First-principles data

formula  space group  system  functional  result
MgZnO2  R-3m  (10-10) surface, 5.2 Å film  DFT (PBEsol)  E_surf 1.78 J/m2
InGaSe2  P3m1  sheet, 3 layers  PBE0@PBE  calculated band-gap energy 2.06 eV